Calculated properties

Crystal	Space group	Method	Remark	Result
B3GaN4	P3m1, #156	MGGAC	-	direction-averaged hole mass mh (harmonic mean) 0.870 m0
Mg2AlGaAs2O2	Pc, #7	DFT-HSE06	-	direction-averaged hole mass mh (harmonic mean) 1.293 m0; E_mix (ref. MgGaAsO and MgAlAsO, both Pca21) 0.396 meV atom⁻¹
Fr2CsCuF6	Fm-3m	DFT (LDA)	-	direction-averaged hole mass mh (harmonic mean) 1.828 m0; largest atomic spin magnetic moment 1.054 Bohr magnetons
HfSe2Br2	C2/m, #12	HSE06+D3(BJ)	doubtful	direction-averaged hole mass mh (harmonic mean) 1.172 m0
Cs2SN2	R-3m	SCAN	-	direction-averaged hole mass mh (harmonic mean) 1.842 m0
Mg2Cd3SSe4	R3m, #160	DFT-r2SCAN	-	direction-averaged hole mass mh (harmonic mean) 0.423 m0
Bi3SbTe4Br4	Cm	r2SCAN+D4	-	direction-averaged hole mass mh (harmonic mean) 0.894 m0
Ti2Pt2S6TeSe	Cm, #8	DFT-r2SCAN	doubtful: the gap is so narrow that the bands may be inverted	direction-averaged hole mass mh (harmonic mean) 0.682 m0